First-principles data

TiMoCu2 in Imm2 / BEEF-vdW / ΔH_f 0.2 eV atom⁻¹
NaHgI3 in C2/m / DFT-LDA (remark: doubtful: it includes the strain energy of another functional's geometry) / ΔH_f -1.0 eV atom⁻¹
KCaBiI6 in P312 / WC / ΔH_f -1.3 eV atom⁻¹
Ta3Nb3Cd3Ag in Amm2 / WC / ΔH_f 0.1 eV atom⁻¹
Pt5SnP in P4/mmm / SCAN / ΔH_f -0.4 eV atom⁻¹
RbCsI2S6 in Pm / LAK (remark: doubtful: it includes the strain energy of another functional's geometry) / ΔH_f -0.2 eV atom⁻¹
CuNiSn4 in R-3m / DFT-LDA (remark: doubtful: it includes the strain energy of another functional's geometry) / ΔH_f -0.1 eV atom⁻¹
CaLaPdAg in Amm2 / TPSS (remark: doubtful: it includes the strain energy of another functional's geometry) / ΔH_f -0.5 eV atom⁻¹
MgGa4As4Se in R3m / HSE06 hybrid DFT / ΔH_f -0.6 eV atom⁻¹
monoclinic GeAs / r2SCAN+rVV10 (remark: doubtful: it includes the strain energy of another functional's geometry) / ΔH_f -0.1 eV atom⁻¹
WNb2C2Si in P63/mmc / HSE06 hybrid DFT / ΔH_f -0.3 eV atom⁻¹
Ag2MnZrSe4 in Fmm2 / DFT (PBEsol) / ΔH_f -0.5 eV atom⁻¹
Ni5GeSi in P4/mmm / HSE06 hybrid DFT / ΔH_f -0.4 eV atom⁻¹
HfPdAgSi2 in I-4m2 / r2SCAN meta-GGA / ΔH_f -0.4 eV atom⁻¹
Cd4Se3Te in Pm / TM / ΔH_f -0.5 eV atom⁻¹
chalcopyrite InGaAs2 / HSE06 hybrid DFT (remark: doubtful: it includes the strain energy of another functional's geometry) / ΔH_f -0.4 eV atom⁻¹
HfCuZn2 in F-43m / HSE06 hybrid DFT / ΔH_f -0.1 eV atom⁻¹
Li4Mg2Cd2BiSb3 in Fmm2 / PET-MAD-S 1.6 (machine-learned potential) / ΔH_f -0.6 eV atom⁻¹
Cs2BaCd2O4 in C2/m / MACE-MPA-0+D3(BJ) (machine-learned potential) / ΔH_f -1.6 eV atom⁻¹
Nb2Re3 in C2/m / DFT (PBEsol) / ΔH_f -0.1 eV atom⁻¹
Mn4Fe2Si3Ge3 in Imm2 / SevenNet-0 (machine-learned potential) / ΔH_f -0.2 eV atom⁻¹
BaSrCl4 in R-3m / SevenNet-l3i5 (machine-learned potential) / ΔH_f -2.6 eV atom⁻¹
Y3ScO in Pm-3m / MS2 / ΔH_f -1.2 eV atom⁻¹
SrN6 in Fddd / optPBE-vdW / ΔH_f -0.3 eV atom⁻¹ [experimental value: formation enthalpy = 8.8 kJ/mol (298 K)]